Task: estimate the rev-vdW-DF2 result for the band of the Si-O stretch of OH bonded to Si (mixed with the motion of the slab's own bonds; the lower in wavenumber of 2 such; one mode per cell) at the reacting site after the step O-Hf(C5H5)(NMe2)2* → O-HfH(C5H5)(NMe2)* + MeN=CH2 (earlier: HfCp(NMe2)3 binds at O-H and loses NMe2 as HNMe2) on α-cristobalite SiO2(101) with 4.9 single silanols per nm² (1.6 nm² cell) (remark: such values missed their lab check in r2SCAN+rVV10; the product may have lower forms).
Answer: harmonic frequency ω 882 1/cm

Task: estimate the rev-vdW-DF2//r2SCAN+rVV10 result for Si0.5Ge0.5(100)-(2×1), with one H on each dimer atom, after adsorbing 13.1 O per nm² (1.23 nm² cell) (remark: a rebuilt layer, which a real surface needn't reach; one random arrangement of the alloy; r2SCAN+rVV10 missed its lab check on level shifts).
Answer: E_vac(modified) − E_vac(unmodified), each relative to the potential deep in the slab 0.40 eV

Task: estimate the r²SCAN result for an In atom (bonded to 6 O; 3.42 Å from the defect) at an O vacancy holding two H (charge 0; as two H on metals; the missing O was bonded to 2 In and 2 Ga; nearest metals Ga at 1.6 Å, Ga at 1.9 Å, In at 2.9 Å, In at 3.4 Å and In at 3.5 Å) in amorphous indium gallium zinc oxide with an atomic ratio of In:Ga:Zn = 3:2:1 (remark: such values missed their lab check, which had only other elements; a learned potential made the glass; includes a lasting rearrangement of the glass).
Answer: C_Q (e²qQ/h) of ¹¹⁵In -159 MHz and asymmetry η_Q of the quadrupole coupling tensor 0.54

Q: What does r2SCAN ΔSCF on r2SCAN+rVV10 geometries give for a C atom (bonded to 2 H, O and C; one of 4 alike) of intact adsorbed Hf(OEt)4 on a-Al2O3 functionalized with OH at 7.2 groups/nm² (coverage 0.45 per nm²) (remark: not checked against measurements; one small patch, and a learned potential made the glass; the surface is metastable, as it has a lower form; a bond of the surface opens)?
A: The core-level C 1s binding-energy shift (relative to C bonded to 2 H, O and C in gaseous Hf(OEt)4) is -1.01 eV, the initial-state part of the C 1s shift (relative to C bonded to 2 H, O and C in gaseous Hf(OEt)4) is -0.22 eV and the final-state (screening) part of the C 1s shift (relative to C bonded to 2 H, O and C in gaseous Hf(OEt)4) is -0.79 eV.

Q: What does LC-ωPBE-D3(BJ)/SMD//B3LYP-D4 give for the aqueous cleavage of the Si-Ge bond of Si(GeH3)(OH)2-GeH3 (a cluster model of SiGe) by water (2 further explicit waters, in pure water, associative path) (remark: this method missed its lab check)?
A: The complexation free energy at 25 °C (reactant complex minus separated reactants) is 11.8 kJ/mol, the Gibbs free energy of the first transition state (Si-O bond formation) relative to the separated reactants at 25 °C is 61.6 kJ/mol, the ΔG of the first intermediate (adduct) vs. separated reactants at 25 °C is 59.5 kJ/mol, the Gibbs free energy of TS2 (Si–Ge bond cleavage) relative to the separated reactants at 25 °C is 90.9 kJ/mol, the relative Gibbs energy ΔG of INT2 (bond cleaved, incoming group bound to the central atom, 25 °C, separated reactants as zero) is 88.4 kJ/mol and the Gibbs free energy of TS3 (H transfer) relative to the separated reactants at 25 °C is 90.5 kJ/mol.

Q: What does r²SCAN give for C_O with added F near the a-HfO2/a-InGaZnO4 interface (0.9 Å into the amorphous InGaZnO4 from interface 1) (remark: one site in one model; shallow levels aren't counted; includes a wider rearrangement of the stack)?
A: The q for E_VBM ≤ E_F ≤ E_CBM in a-InGaZnO4 is 5 e.

Task: estimate the ωB97M-V/C-PCM//B3LYP-D4 result for the aqueous reaction Si(NHSiH3)(OH)2-NHSiH3 + H3PO4 + H3O⁺ (Si–N cleavage, silicon nitride cluster model) (3 further explicit waters, etchant at 1 mol/L, its parts already together, associative path) (remark: this method missed its lab check; the change with temperature is unreliable; ωB97M-V's Si-N barriers are far below those from measured etch rates).
Answer: decadic logarithm of the Eyring–Polanyi rate per bond in s⁻¹ at 80 °C with the pre-formed etchant complex at 1 mol dm⁻³ 7.4 and decadic logarithm of the Eyring–Polanyi rate per bond in s⁻¹ at 160 °C with the pre-formed etchant complex at 1 mol dm⁻³ 6.3

Q: What does HSE06 give for the complex formed by Sn at the In position and N at the O position in cubic In2O3 (charge +1, spin 1/2, on the In site with 6 O at a mean 2.18 Å, about C1 symmetry)?
A: The summed spin population Σρ(In) is 0.00 electrons, the summed spin population Σρ(N) is 0.83 electrons, the summed spin population Σρ(O) is 0.17 electrons and the summed spin population Σρ(Sn) is -0.01 electrons.

Q: What does r²SCAN give for Be-vacancy-assisted migration of Be-site Ti in bromellite (BeO) (path: the lowest for long-range travel within one plane, charge 0) (remark: not checked against measurements)?
A: The migration barrier E_m is 2.38 eV.

Task: estimate the r2SCAN+rVV10 result for an iron adatom on tungsten (100) (remark: this method missed its lab check on barriers; the slab's magnetism may be an artefact).
Answer: hopping diffusion barrier E_hop along the lowest-barrier direction 1.187 eV and second-lowest directional hopping barrier for surface diffusion 1.236 eV

Task: estimate the RPBE on r2SCAN geometries result for In at an Ti site in a-Ti38B25N37 (mean over sites) (remark: not checked against measurements; a learned potential made the glass; other atoms move most in some hops; some hops end in hardly any well; only 2 sites gave a value; sites were chosen for an easy hop of the host's atom).
Answer: E_m (hop into adjacent Ti vacancy) 0.97 eV

Q: What does r2SCAN+rVV10 give for the reaction GeH4(g) → GeH3* + H* (dissociative adsorption; GeH3 goes to the Al atom and H to the N atom) at two top atoms that face each other across a trough (bare Al and bare N) on clean AlN(10-10) (1.23 nm² cell) (remark: not checked against measurements)?
A: The energy of adsorption before reaction, with negative values for bound states is -0.57 eV and the energy of the product relative to the separated reactants is -1.96 eV.

Task: estimate the rev-vdW-DF2//r2SCAN+rVV10 result for the removal of one surface atom as CCl(g) on Cl-covered diamond(100) at 11.9 Cl atoms/nm², starting from the clean (2×1) symmetric-dimer surface (1.01 nm² cell) (remark: not checked against measurements; an upper bound; r2SCAN+rVV10's magnetism here may be an artefact).
Answer: lowest removal energy found among the sites, with any ligands supplied by the surface 6.68 eV

Q: What does r2SCAN+rVV10 give for the band of the symmetric N-H stretch of hydrogen-bonded NH2 bonded to Hf and Si (one mode per cell) at the reacting site before the step N-HfCl3* + N2H4 → N-HfCl2(NHNH2)* + HCl (earlier: HfCl4 binds at N-H and loses Cl as HCl) on β-Si3N4(0001) with 6.0 NH2 and 6.0 NH per nm² (1.5 nm² cell) (remark: not checked against measurements)?
A: The infrared band strength per cell for out-of-plane polarisation is 11 km/mol.

Task: estimate the PBEsol ΔSCF on r2SCAN+rVV10 geometries result for an F atom (in ClF, which has no bond to the surface; bonded to Cl; accepting an H bond from O) of reacted ClF3 (split into ClF2 (on Hf) and F (on Hf)) on hydroxylated m-HfO2(-111) slab with 2.3 singly coordinated and 2.3 bridge-bonded OH groups per nm² of surface (coverage 0.76 per nm²) (remark: not checked against measurements; other products may be lower; less sure, as electrons probably drifted into a level that the hole pulls down).
Answer: ΔBE F 1s vs. gaseous ClF3 reference averaged over 3 F atoms bonded to Cl -2.86 eV

Q: What does TASK on r2SCAN+rVV10 geometries give for a shorted MIM capacitor with a wurtzite Al0.67Sc0.33N(0001) dielectric and Mo(110) electrodes (8 cation planes thick, ordered alloy with zigzag chains of the rarer cation, bcc Mo strained to fit the film, abrupt single-domain model, with 1/3 H added for each outermost cation at its top interface, at the top electrode) (remark: the same calculation in r2SCAN+rVV10 missed its lab check; includes any change in the interface's bonding)?
A: The ferroelectric modulation of the electron barrier height (polarisation away from minus towards the electrode) is -0.30 eV.

Task: estimate the r2SCAN-D4//ωB97X-D3(BJ) result for the reactant-side complex (gas-phase protolysis, Ta(CH3O)5 + N2H4 → Ta(NH2NH)(CH3O)4 + CH3OH) (singlet) (remark: not checked against measurements).
Answer: ΔH_298 with respect to the isolated reactants -79.7 kJ/mol

Task: estimate the RPBE//rev-vdW-DF2 result for IrH(PF3)4* dissociation to Ir(PF3)4* + H* on N/Ir(111) with 3.7 N atoms/nm² (1.61 nm² cell) (remark: an adsorbed state may be short-lived; the barrier may be too low, as DFT didn't follow the whole path; the reactant is unbound in this method, so this means little).
Answer: activation barrier relative to the adsorbed reactant 1.21 eV

Task: estimate the r²SCAN result for Ge on Nb's site in Nb2N (space group P-31m) (remark: not checked against measurements).
Answer: solution energy of Ge relative to bulk Ge and bulk Nb 3.12 eV

Q: What does HSE06 give for Fe at the Ba position in rhombohedral BaO3Ti (remark: less sure for a partly filled d or f shell; the carriers may be the host's own; a charge may not be stable; the host's gap is unsure; this method missed its lab check)?
A: The (0/2-) CTL below the CBM is 0.61 eV.

Task: estimate the r2SCAN+rVV10 result for the reaction SiH2Cl2(g) → SiH2Cl* + Cl* (dissociative adsorption; SiH2Cl goes to the Ge atom and Cl to the B atom) at the two atoms of one dimer (bare Ge and bare B) on otherwise H-covered Ge(001)-2×1 (2.56 nm² cell).
Answer: R(Si-Ge) in the transition-state geometry, new bond 2.74 Å, R(Cl-B) in the transition-state geometry, new bond 1.95 Å, d(Si–Cl) at the TS (bond cleaved) 2.35 Å and lower bound on the imaginary frequency of the transition state 80 1/cm

Q: What does RPBE//rev-vdW-DF2 give for HCOOH adsorbed on Ru(10-15) precovered with 1.2 dmpd per nm² (1.69 nm² cell, dmpd: 2,4-dimethylpentadienyl) (remark: the same calculation in rev-vdW-DF2 missed its lab check on clean surfaces)?
A: The adsorption energy ΔE_ads (exothermic negative) is -0.43 eV.

Task: estimate the PW6B95-D3(BJ)//ωB97X-D3(BJ) result for an intermediate of the gas-phase ligand exchange Ti(N(CH3)2)2Cl2 + BH3 → TiH(N(CH3)2)Cl2 + BH2N(CH3)2 (singlet, with both the old and the new bonds) (remark: not checked against measurements).
Answer: ΔH_298 with respect to the isolated reactants -175.2 kJ/mol

Q: What does HISS + transition-state theory with a kT/h prefactor give for V_O near the interfaces of SiO2 on the two polar faces of 4H-SiC (3.5 Å into the amorphous SiO2 from interface 1, the Si face, (0001), of 4H-SiC against SiO2, total charge +1, reaction: Si-H-Si → Si-Si + H on a nearby anion) (remark: one path at one site in one model; not checked against measurements)?
A: The log10 of the forward rate constant (s⁻¹) from the ZPE-corrected barrier at 125 °C is -22.0 and the log10 of the forward rate constant (s⁻¹) from the ZPE-corrected barrier at 400 °C is -7.5.

Q: What does r²SCAN give for Ba at the Ge position in tetragonal GeO2?
A: The no. of unpaired electrons for defect charge 0 is 0.0, the no. of unpaired electrons for defect charge -1 is 1, the no. of unpaired electrons for defect charge -2 is 0.0 and the Ba local moment for q = -1 (PAW sphere) is 0.15 μ_B.

Task: estimate the r²SCAN result for an O atom (bonded to 3 Ga; 2.81 Å from the defect) at an O vacancy (charge +2; the missing O was bonded to 3 Ga; nearest metals Ga at 2.4 Å, Ga at 2.7 Å, Ga at 2.8 Å, Ga at 3.0 Å and Ga at 3.0 Å) in amorphous Ga2O3 (remark: not checked against measurements; a learned potential made the glass; without the cell's charged background, about 0.2 eV higher per unit of positive charge; with the core hole its sign may differ).
Answer: initial-state O 1s core-level binding energy shift relative to the O average in the defect-free film -0.31 eV and change in the atom's initial-state O 1s binding energy on introducing the defect 0.18 eV

Task: estimate the r²SCAN result for an O atom (bonded to 2 Ga and 1 Zn; 3.86 Å from the defect) at an O vacancy holding one H (charge -1; as H on metal; the missing O was bonded to 1 In and 2 Zn; nearest metals Zn at 1.7 Å, Zn at 1.9 Å, In at 2.3 Å, Ga at 3.3 Å and Ga at 3.7 Å) in amorphous In-Ga-Zn oxide (In:Ga:Zn = 1:2:1) (remark: not checked against measurements; a learned potential made the glass; metals trap two of the electrons, and in HSE06 such forms are almost never as stable as charge +1; without the cell's charged background, about 0.2 eV higher per unit of positive charge; with the core hole its sign may differ).
Answer: initial-state O 1s core-level binding energy shift relative to the O average in the defect-free film 0.06 eV and change in the atom's initial-state O 1s binding energy on introducing the defect -0.06 eV

Q: What does binary-encounter-Bethe (BEB) theory on G0W0 levels//ωB97X-D3(BJ) give for gaseous InMe(Me-amd) (name: (N,N'-dimethylacetamidinato)(methyl)indium) (remark: this method missed its lab check)?
A: The σ_max (total electron-impact ionization) is 24.3 Å².

Task: estimate the r2SCAN on r2SCAN+rVV10 geometries result for an S atom (bonded to H and C, and to Ti of the surface; donating an H bond to O) of intact adsorbed EtSH on chlorinated rutile TiO2(110), with 2.6 terminal Cl and 2.6 bridging Cl per nm² (coverage 0.87 per nm²).
Answer: ground-state QTAIM charge of S -0.03 e, Bader atomic charge q(S) in the core-hole final state, hole charge counted -0.09 e and gain in QTAIM electron population of the adsorbate due to the core hole (exaggerates the charge transfer) 0.25

Task: estimate the HSE06 result for H interstitial close to the Si(001)/HfSiO4 interface (7.6 Å into the amorphous HfSiO4 from interface 2, the lower (001) face of Si against HfSiO4, bonded to 1 O at charge +1, bonded to 1 Si at charge -1) (remark: one site in one model; shallow levels aren't counted).
Answer: most stable defect charge state with the Fermi energy at the top of the silicon valence band 1 e and stable charge state at the Si CBM -1 e

Q: What does HSE06 give for O_i near the a-HfO2/a-InGa3Zn2O8 interface (4.1 Å into the amorphous HfO2 from interface 2, bonded to 2 Hf + 1 O at charge 0, bonded to 5 Hf at charge -2) (remark: one site in one model; not converged with the cell's size; its depth differs with its charge; this method missed its lab check)?
A: The Fermi level above the amorphous InGa3Zn2O8 VBM at which charge states 0 and -2 have equal formation energy is 1.77 eV, the E_c − E(0/-2), amorphous InGa3Zn2O8 is 1.09 eV, the Fermi level above the amorphous HfO2 VBM at which charge states 0 and -2 have equal formation energy is 1.68 eV and the E_c − E(0/-2), amorphous HfO2 is 3.87 eV.

Task: estimate the r²SCAN result for the complex formed by N at the O position and F at the O position in bixbyite O3Sc2 (in its lowest form at each charge) (remark: not checked against measurements).
Answer: Ω_rel for q = +1 with E_F at the valence-band maximum 3.5 Å3 and relaxation volume at charge +1, Fermi level at the bottom of the conduction band 4.9 Å3